formula  space group  system  method  mean distance from Mg to 4 N neighbours (for the defect's Mg) [Å]
β-N₄Si₃  P6₃/m, hexagonal  titanium dopant on a silicon site neighboring a magnesium dopant on a silicon site, defect charge -2, C1 point symmetry  PBEsol at r²SCAN's lattice  1.945